We ran RPBE//r²SCAN+rVV10 on the reaction Fe* + 2 Cl* + 2 Hacac(g) → Fe vacancy + Fe(acac)2(g) + 2 HCl(g) at a top Fe atom (originally bonded to 5 Cl) on (10-14) facet of FeCl2 (1.50 nm² supercell) (remark: r2SCAN+rVV10 missed its lab check on which materials etch; includes a rearrangement of the surface; its electronic state is in doubt; the vacancy's form may be peculiar to r2SCAN+rVV10) and found that its overall reaction energy per atom removed is 0.09 eV.
We ran harmonic transition-state theory on rev-vdW-DF2 on the reaction N2* → 2 N* on Ru(10-11) (remark: this method missed its lab check on barriers) and found that its log10 of the forward rate constant in s⁻¹ (200 °C) is 4.3, its log10 of the forward rate constant in s⁻¹ (300 °C) is 5.8, its log10 of the forward rate constant in s⁻¹ (400 °C) is 6.9, its log10 of the backward rate constant in s⁻¹ (300 °C, per site at unit coverages) is -7.3 and its log10 of the reaction probability per collision from the gas (300 °C) is -2.7.
When a C atom (in C9H24N3Zr; bonded to 2 H, N and C; C-N 1.47 Å, C-C 1.53 Å) of reacted Zr(NEtMe)4 (split into C9H24N3Zr (on O and Si) and C3H8N (on Si)) on dehydrated amorphous SiO2 surface exposing strained silicon atoms and bearing 1.4 free OH groups per square nanometer (adsorption density 0.69 nm⁻²) is calculated with PBEsol ΔSCF on r²SCAN+rVV10 geometries (remark: not checked against measurements; one small patch, and a learned potential made the glass; the surface is metastable, as it has a lower form; other products may be lower), the core-level C 1s binding-energy shift (relative to C bonded to 2 H, N and C in gaseous Zr(NEtMe)4) is -0.41 eV.
When the Σ11 [1-10] asymmetric tilt boundary with (441)/(-2-25) boundary planes in FCC Cu is calculated with RPBE (remark: not checked against measurements; a lower structure may exist; the work of separation may be too high; may not be converged; may depend on the cell's size), the work of separation is 2.12 J/m².
When the aqueous cleavage of the P-O bond of PO(OH)2-OPO(OH)2 (a cluster model of phosphosilicate glass) by F⁻ (3 further explicit waters, etchant at 1 mol/L, an alternative to the lowest path found, dissociative path) is calculated with ωB97M-V/C-PCM//B3LYP-D4 (remark: this method missed its lab check; rough, as a constrained structure stands in for a saddle), the Gibbs energy barrier at 25 °C (largest rise from the reactants or any minimum reached first) is 106.7 kJ/mol.
When an isolated pair of neutral Mg and Os atoms (lowest electronic state found, relative to the separate atoms) is calculated with scalar-relativistic CCSD(T) (remark: not checked against measurements; lacks spin-orbit coupling, which matters here), the interaction energy (1 Å apart) is 108.9 eV, the interaction energy (1.1 Å apart) is 69.74 eV, the interaction energy (1.2 Å apart) is 45.12 eV, the interaction energy (1.3 Å apart) is 29.81 eV, the interaction energy (1.4 Å apart) is 20.31 eV and the interaction energy (1.5 Å apart) is 13.61 eV.
When an O atom (bonded to 1 Ga and 3 Zn; 3.88 Å from the defect) at an O vacancy holding one H (charge +1; as H on metal; the missing O was bonded to 1 In, 1 Ga and 2 Zn; nearest metals Ga at 1.9 Å, Zn at 2.0 Å, In at 2.1 Å, Zn at 2.6 Å and Ga at 3.5 Å) in a-InGaZnO4 (cooling rate 270 K/ps) is calculated with r²SCAN (remark: such values missed their lab check; a learned potential made the glass; the sign means little, as η is near 1), the quadrupole coupling C_Q of ¹⁷O is 2.76 MHz and the field-gradient asymmetry η is 0.96.
When wurtzite GaN alloyed with Zn and Zr at 16.7% and 16.7% of the cation sites, respectively ((0001) film, 0% biaxial strain, one Ga32Zn8Zr8N48 SQS) is calculated with PBEsol (remark: not checked against measurements), the static permittivity perpendicular to c (at fixed strain) is 12.00 and the static permittivity along c (at fixed strain) is 16.06.
We ran rev-vdW-DF2 on one V atom on a free-standing trigonal-prismatic (1H) NbS2 monolayer lacking one S atom in the upper face and the S atom directly beneath it (remark: the same calculation in r2SCAN+rVV10 missed its lab check; a lower state that displaces an atom of the sheet isn't counted; a site away from the opening is lower) and found that its binding energy (at its deepest site, against the free atom, positive if bound) is 5.34 eV, its energy relative to bulk V (at its deepest site) is 0.23 eV and its energy relative to an adatom on the pristine sheet (at its deepest site) is 0.58 eV.
When AlB2-type vanadium diboride (r2SCAN lattice parameters and atomic positions) is calculated with PBEsol + Boltzmann transport with a constant mean free path (remark: the same calculation in r2SCAN missed its lab check), the apparent carrier density from the size of the mean Hall coefficient at 295 K is 16.4 ×10²² cm⁻³ and the Hall mobility at 295 K per nm of mean free path is 0.535 cm²/(V s).
We ran r²SCAN + spin-orbit coupling on BaOs2P2 [I4/mmm, #139] (r2SCAN lattice parameters and atomic positions) and found that its mean Fermi velocity is 5.00 ×10⁵ m/s.
We ran PBEsol on magnesium-doped wurtzite ZnO (66.7% of cation sites) (uniform switching path through layered-hexagonal, (0001) film, ε_biax = 0%, one quasirandom Mg32Zn16O48 cell) and found that its spontaneous polarization (half the charge switched along c) is 78.2 μC/cm².